Calculated properties

Within r2SCAN+D4, sulfur substituting for chlorine in Au1 Cl1 Rb2 (R-3m, rhombohedral) (1 in 7) is found to have a ΔE_sub of 3.3 eV. The (10-10) surface of ZrPtSi (P63mc) (3.6 Å film) was studied in PET-MAD-S 1.6 (machine-learned potential), where its specific surface energy equals 2.1 J m⁻². Within PBEsol, molybdenum substituting for chromium (3-fold site) in C6 Cr23 (Fm-3m, cubic) (1 in 23) is found to have a density of states N(E) averaged over approximately EF ± 0.4 eV of 0.830 states/eV per atom. MoReSn2S8 (P1) was studied in r2SCAN+rVV10, where its lattice constant a equals 3.332 Å, its unit cell dimension b equals 6.196 Å and its c-axis length equals 12.39 Å. Indium substituting for mercury (site 1 of 3) in Br2 Hg5 O4 (Ibam, orthorhombic) (1 in 20) was studied in LDA (remark: doubtful: it includes the strain energy of another functional's geometry), where its ΔE_sub equals -2.3 eV. Cs3 H6 Ir1 (Fm-3m, cubic) was studied in SevenNet-l3i5+D3(BJ) (machine-learned potential) (remark: without LO-TO splitting), where its highest-frequency Γ mode without LO–TO splitting equals 1914 cm-1. Ga substituting for Pt in BaPtCu (P-6m2) (1 in 8) was studied in r2SCAN+rVV10, where its density of states N(E) averaged over approximately EF ± 0.4 eV equals 0.428 states/eV per atom. Within PBEsol, La1 Pd1 Si1 (Fdd2, orthorhombic) is found to have a density of states N(E) averaged over approximately EF ± 0.4 eV of 0.676 states/eV per atom. The (100) surface of Ca2CdBi2 (Cmc21) (9.5 Å film) was studied in HISS, where its calculated band-gap energy equals 0.8 eV. The (001) facet of Co1 Hf1 Si2 (Cmcm, orthorhombic) (13.6 Å film) was studied in r2SCAN, where its average nearest-neighbor distance equals 2.349 Å, its film thickness (nucleus to nucleus) equals 11.86 Å and its min. internuclear distance equals 2.115 Å. Within r2SCAN, zirconium substituting for hafnium in Ca3 Hf2 N6 Ta1 (C2/m, monoclinic) (1 in 6) is found to have a lattice constant a of 14.53 Å, a unit cell dimension b of 3.240 Å, a c-axis length of 6.710 Å, a doped-site bond distance d_avg, averaged over the 6 nearest neighbours of 2.248 Å and a change in average atomic volume of 0.249 %. The (010) facet of C3 Ti2 V2 (C2/m, monoclinic) (7.5 Å film) was studied in HSE06, where its E_vac − EF equals 3.3 eV. Within HSE06, hafnium substituting for calcium in Ca1 In3 (P63/mmc, hexagonal) (1 in 6) is found to have a density of states N(E) averaged over approximately EF ± 0.4 eV of 0.414 states/eV per atom. Within PBEsol, the (100) facet of Ga4 Y1 (Imma, orthorhombic) (8.8 Å film) is found to have a calculated band-gap energy of 0.0 eV. Within r2SCAN+SOC, arsenic substituting for germanium (9-fold site) in Ge3 Sr5 (I4/mcm, tetragonal) (1 in 12) (remark: doubtful: it includes the strain energy of another functional's geometry) is found to have a ΔE_sub of -1.3 eV. Within WC, the (10-10) facet of Cu2 Ge1 Pd6 (P-62m, hexagonal) (18.8 Å film) (remark: doubtful: it includes the strain energy of another functional's geometry) is found to have a specific surface energy of 1.8 J m⁻².